ordered Al$_{1.5}$Ga$_{1.5}$As$_2$Bi (space group Cm, monoclinic); DFT-PBE; mass density: 5.258 g/cm³; average nearest-neighbor distance ⟨d$_{NN}$⟩: 2.531 Å; lattice parameter a: 7.313 Å; b-axis length: 12.65 Å; cell parameter along the c axis: 7.310 Å; β (conventional cell): 109.8 deg
yttrium gallium aluminum oxide (YGaAl$_2$O$_6$) (space group Cm, monoclinic); DFT-PBEsol; mass density: 4.578 g/cm³; average nearest-neighbor distance ⟨d$_{NN}$⟩: 1.862 Å; lattice parameter a: 12.25 Å; b-axis length: 3.151 Å; cell parameter along the c axis: 5.884 Å; β (conventional cell): 99.62 deg
AuPAsBr (space group R3m, rhombohedral); PBE+D3(BJ); mass density: 6.600 g/cm³; average nearest-neighbor distance ⟨d$_{NN}$⟩: 2.474 Å; lattice parameter a: 3.536 Å; cell parameter along the c axis: 26.69 Å; mean distance between the phosphorus site and the 3 closest atoms: 2.409 Å
diniobium pentoxide (space group I4/mmm, tetragonal); DFT-PBE; mass density: 3.299 g/cm³; average nearest-neighbor distance ⟨d$_{NN}$⟩: 1.917 Å; lattice parameter a: 5.267 Å; cell parameter along the c axis: 9.646 Å; closest interatomic contact involving niobium: 1.896 Å; vs measured: Nb2O5 (phase not stated): density = 4.46 g/cm³
ordered Hg$_{0.25}$Zn$_{0.75}$S (space group P3m1, trigonal); DFT-PBE; mass density: 5.009 g/cm³; average nearest-neighbor distance ⟨d$_{NN}$⟩: 2.382 Å; lattice parameter a: 3.928 Å; cell parameter along the c axis: 13.03 Å; mean distance between the sulfur site and the 4 closest atoms: 2.422 Å
B2AlP3 (space group P3m1); DFT-PBEsol; mass density: 2.768 g/cm³; average nearest-neighbor distance ⟨d$_{NN}$⟩: 2.050 Å; lattice parameter a: 3.362 Å; cell parameter along the c axis: 17.34 Å; mean first-shell distance ⟨R⟩ for the P site: 2.071 Å
lutetium bismuth aluminum oxide (LuBiAl$_2$O$_6$) (space group P4/mmm, tetragonal); DFT-PBEsol; mass density: 8.705 g/cm³; average nearest-neighbor distance ⟨d$_{NN}$⟩: 1.996 Å; lattice parameter a: 3.705 Å; cell parameter along the c axis: 7.421 Å; mean distance between the bismuth site and the 12 closest atoms: 2.652 Å
ordered Rb$_{1.5}$K$_{1.5}$AgO (space group P-4m2, tetragonal); DFT-PBE; mass density: 3.037 g/cm³; average nearest-neighbor distance ⟨d$_{NN}$⟩: 2.975 Å; lattice parameter a: 5.544 Å; cell parameter along the c axis: 11.06 Å; mean distance between the silver site and the 12 closest atoms: 3.917 Å
intermetallic Pd$_2$NiCd (space group Pmm2, orthorhombic), ferromagnetic (010) planes stacked antiferromagnetically; DFT (LDA); mass density: 11.34 g/cm³; average nearest-neighbor distance ⟨d$_{NN}$⟩: 2.652 Å
zirconium tantalum silicide (ZrTaSi$_2$) (space group Pmc2$_1$, orthorhombic); DFT-PBE; mass density: 8.278 g/cm³; average nearest-neighbor distance ⟨d$_{NN}$⟩: 2.552 Å; lattice parameter a: 3.788 Å; b-axis length: 5.157 Å; cell parameter along the c axis: 6.744 Å; mean distance between the tantalum site and the 7 closest atoms: 2.716 Å
Hf2ZrC3 (space group Cmmm); DFT-PBE; mass density: 10.54 g/cm³; average nearest-neighbor distance ⟨d$_{NN}$⟩: 2.329 Å; lattice parameter a: 4.668 Å; b-axis length: 14.00 Å; cell parameter along the c axis: 4.668 Å
MnMgOS (space group Cm, monoclinic); DFT-PBE; mass density: 3.326 g/cm³; average nearest-neighbor distance ⟨d$_{NN}$⟩: 2.105 Å; lattice parameter a: 6.197 Å; b-axis length: 3.552 Å; cell parameter along the c axis: 5.776 Å; β (conventional cell): 91.22 deg
yttrium scandium indium nitride (YScInN$_3$) (space group C2/m, monoclinic), C2/m configuration, 71% heteroatomic pairs; DFT-r2SCAN; mass density: 6.187 g/cm³; average nearest-neighbor distance ⟨d$_{NN}$⟩: 2.293 Å; lattice parameter a: 10.44 Å; b-axis length: 4.723 Å; cell parameter along the c axis: 6.680 Å; β (conventional cell): 108.6 deg
Ge$_2$SiC (space group R3m, rhombohedral), P = 12 GPa; DFT-PBE; mass density: 5.402 g/cm³; average nearest-neighbor distance ⟨d$_{NN}$⟩: 2.032 Å; minimum first-shell coordination distance d$_{min}$ of C: 1.808 Å; largest C–ligand distance in the first coordination shell: 2.053 Å; ΔV/V: -12.74 %
lithium manganese chromium oxide (Li$_2$MnCr$_3$O$_8$) (space group P6$_3$mc, hexagonal); DFT-PBE; mass density: 4.319 g/cm³; average nearest-neighbor distance ⟨d$_{NN}$⟩: 1.910 Å; lattice parameter a: 5.799 Å; cell parameter along the c axis: 9.316 Å; mean distance between the chromium site and the 6 closest atoms: 1.966 Å
BaGeO3 (space group P63mc); DFT-PBEsol; mass density: 6.077 g/cm³; average nearest-neighbor distance ⟨d$_{NN}$⟩: 2.090 Å; lattice parameter a: 5.732 Å; cell parameter along the c axis: 4.955 Å; closest interatomic contact involving barium: 2.792 Å; vs measured: BaGeO3 (hexagonal): density = 4.73 g/cm³